Calculations on the Ag_{Mg} defect in MgO (charge +2, spin 1/2, about D4h symmetry, nucleus: Mg with 6 O at 2.04 to 2.11 Å, 4.28 Å from the atom with the most spin, mean of 2 alike) with PBEsol on HSE06 geometries (remark: the isotropic part lacks core polarization) yield an A_iso(²⁵Mg) of -1.70 MHz and an axial component b of the ²⁵Mg hyperfine tensor (A_∥ = A_iso + 2b) of -0.53 MHz.
Calculations on Ge on C's site next to Mg on C's site in C [Fd-3m] (charge +1, spin 1/2, about Cs symmetry, nucleus: Mg with 9 C at 1.83 to 2.12 Å and 1 Ge at 2.25 Å, part of the defect, 1.86 Å from the atom with the most spin) with PBEsol on HSE06 geometries (remark: the isotropic part lacks core polarization) yield an A_iso(²⁵Mg) of 0.00 MHz and an axial component b of the ²⁵Mg hyperfine tensor (A_∥ = A_iso + 2b) of -2.13 MHz.